Computed values

| compound | case | functional | result |
|---|---|---|---|
| gaseous Sn(SH)4 | - | PBE0-D3(BJ) | d(Sn-S), centre to ligand 2.394 Å; central Sn atomic charge from intrinsic atomic orbitals 0.94 e; Bader charge of the central Sn atom 1.62 e |
| gaseous SnS⁺ | doublet, cation of: tin monosulfide | ωB97X-D3(BJ) | internuclear separation R(Sn–S) 2.340 Å |
| gaseous Sn(SMe)4 | - | PBE0-D3(BJ) | d(Sn-S), centre to ligand 2.393 Å; central Sn atomic charge from intrinsic atomic orbitals 0.89 e; Bader charge of the central Sn atom 1.59 e |
| gaseous Sn(SH)3⁻ | singlet, anion of: tris(sulfanyl)tin | ωB97X-D3(BJ) | Sn–S interatomic distance (central atom to ligand) 2.517 Å; smallest sulfur–tin–sulfur angle 91 °; maximum bond angle θ(S-Sn-S) 100 ° |